Calculated properties

* simple cubic Ge [Pm-3m], Si substituting for Ge, 1 in 32: r²SCAN energy of substitution 0.53 eV
* WMoO2S2 [No. 187], substitutional Sb on the Mo site (Sb_{Mo}), under -1% of biaxial strain in the (0001) plane (on the ordered crystal's own axes), 1 in 4: PBEsol (remark: doubtful: it includes the strain energy of another functional's geometry) energy of substitution 5.45 eV
* InGaAl3As5 [No. 160], substitutional Zn on the In site (Zn_{In}), 1 in 4: r²SCAN energy of substitution 0.34 eV
* In7Te10 [No. 155], substitutional I on the Te site (I_{Te}) (site 2 of 5), 1 in 20: PBEsol energy of substitution -0.07 eV
* In2GaAlO6 [R3], Sn substituting for Al, 1 in 4: PBE energy of substitution 4.30 eV
* MgCdZn4O6 [No. 25], substitutional Mn on the Zn site (Mn_{Zn}) (site 2 of 2), 1 in 8: PBEsol energy of substitution 0.38 eV
* ZnO [P42/mnm], F substituting for O, 1 in 16: SevenNet-l3i5 (machine-learned potential) energy of substitution -0.29 eV
* SnGeSiN4 [No. 11], substitutional Ce on the Sn site (Ce_{Sn}), 1 in 4: r2SCAN+rVV10 (remark: doubtful: it includes the strain energy of another functional's geometry) energy of substitution -2.48 eV
* GeSi2 [No. 8], substitutional Ga on the Si site (Ga_{Si}) (site 8 of 8), 1 in 16: SevenNet-0 (machine-learned potential) energy of substitution 0.10 eV
* β-Si3N4, substitutional Sb on the Si site (Sb_{Si}), 1 in 12: PBEsol (remark: doubtful: it includes the strain energy of another functional's geometry) energy of substitution 6.97 eV
* InGa3Se4 [P3m1], Pb substituting for Ga (site 3 of 3), 1 in 12: PBE+D3(BJ) energy of substitution 1.56 eV
* GaAlN2 [No. 160], substitutional Pb on the Ga site (Pb_{Ga}), 1 in 7: PBEsol+D3(BJ) (remark: doubtful: it includes the strain energy of another functional's geometry) energy of substitution 4.29 eV
* CoPtSi2 [No. 26], substitutional Fe on the Co site (Fe_{Co}), 1 in 8: PET-OMat-S (machine-learned potential) energy of substitution 0.28 eV
* Zr3CN [R3c], Se substituting for N, 1 in 6: r²SCAN (remark: doubtful: it includes the strain energy of another functional's geometry) energy of substitution 2.36 eV
* NiAgCu2Al2 [P4mm], Li substituting for Ni, 1 in 4: PBE energy of substitution 0.36 eV
* rock salt SrTe [No. 225], substitutional Sb on the Te site (Sb_{Te}), 1 in 16: LDA (remark: doubtful: it includes the strain energy of another functional's geometry) energy of substitution 2.50 eV
* NbWMo2Se8 [No. 25], substitutional Sb on the Se site (Sb_{Se}) (site 1 of 4), 1 in 16: PET-MAD-S 1.6 (machine-learned potential) (remark: doubtful: it includes the strain energy of another functional's geometry) energy of substitution 1.97 eV
* Ga4Te3Se [No. 164], substitutional Sb on the Te site (Sb_{Te}) (site 3 of 3), 1 in 18: r2SCAN+rVV10 (remark: doubtful: it includes the strain energy of another functional's geometry) energy of substitution 1.23 eV
* Hg4Te3S [No. 215], substitutional Cl on the Te site (Cl_{Te}), 1 in 12: PET-OMAD-S+D3(BJ) (machine-learned potential) energy of substitution -0.73 eV
* GeSi5 [No. 119], substitutional As on the Si site (As_{Si}) (site 1 of 3), 1 in 25: SevenNet-0 (machine-learned potential) energy of substitution -0.10 eV
* WMoSi4 [No. 123], substitutional Nb on the W site (Nb_{W}), 1 in 4: MACE-MPA-0 (machine-learned potential) energy of substitution -0.40 eV
* Li3Ag [No. 194], substitutional Cu on the Li site (Cu_{Li}), 1 in 18: PET-OMAD-S (machine-learned potential) energy of substitution 0.23 eV
* AgPAsI [No. 25], substitutional S on the As site (S_{As}), 1 in 8: r2SCAN+rVV10 (remark: doubtful: it includes the strain energy of another functional's geometry) energy of substitution -1.23 eV
* ThIr3B2 [P6/mmm], Ru substituting for Ir, 1 in 18: MACE-MPA-0 (machine-learned potential) energy of substitution -0.06 eV
* bütschliite K2CaC2O6, substitutional Sr on the K site (Sr_{K}), 1 in 8: TPSS (remark: doubtful: it includes the strain energy of another functional's geometry) energy of substitution 1.11 eV
* W4Ge3Si5 [No. 8], substitutional Zr on the W site (Zr_{W}) (site 2 of 4), 1 in 12: PBEsol energy of substitution -0.68 eV
* CaCuP [No. 194], substitutional Pb on the Cu site (Pb_{Cu}), 1 in 8: optB88-vdW (remark: doubtful: it includes the strain energy of another functional's geometry) energy of substitution 2.83 eV
* ZrSeTe [No. 187], substitutional Sb on the Se site (Sb_{Se}), 1 in 8: r2SCAN+rVV10 (remark: doubtful: it includes the strain energy of another functional's geometry) energy of substitution 1.85 eV
* CuIn2S4 [No. 141], substitutional Mn on the In site (Mn_{In}), 1 in 8: PBEsol energy of substitution -0.41 eV
* Cu2CdGeTe4 [No. 5], substitutional As on the Te site (As_{Te}) (site 1 of 2), under +0.75% of biaxial strain in the (110) plane, 1 in 20: PBE (remark: doubtful) energy of substitution 0.68 eV
* CoAg3Al6 [No. 156], substitutional Cd on the Al site (Cd_{Al}) (next to 1 Co), 1 in 18: PBE energy of substitution 0.31 eV
* HfTiN2 [No. 59], substitutional Sn on the Ti site (Sn_{Ti}), 1 in 8: PET-OMat-S (machine-learned potential) energy of substitution 6.31 eV